First-principles data

Within r²SCAN, Br8PmTa (space group P-1) is found to have a D_calc of 4.41 g/cc and a decomposition energy ΔEd (compound minus competing phases) of 5 meV per atom.
Within r²SCAN+rVV10, Mn2Sc2S5 (space group C2/m) is found to have a D_calc of 3.41 g/cc, a decomposition energy ΔEd (compound minus competing phases) of 30 meV per atom and a cohesive energy of the solid of 5.12 eV atom⁻¹.